Calculated properties

a-InGaZnO4 obtained at a quenching rate of 270 K ps⁻¹, O atom (bonded to 2 Ga and 1 Zn; 2.58 Å from the defect) at an O vacancy (charge 0; the missing O was bonded to 1 In, 1 Ga and 2 Zn; nearest metals Ga at 1.5 Å, In at 1.9 Å, Zn at 2.2 Å, Zn at 2.5 Å and In at 3.5 Å) by r2SCAN meta-GGA (remark: such values missed their lab check; a learned potential made the glass) → quadrupole coupling C_Q of ¹⁷O 6.00 MHz, field-gradient asymmetry η 0.58